First-principles data

Within HSE06, Ag<sub>3</sub>Co<sub>2</sub>PdSc<sub>3</sub>Zn<sub>3</sub> (space group Imm2) (remark: doubtful) is found to have an energy of mixing from ScPdAgZn and ScCoAgZn in the F-43m structure of -0.176 meV/atom.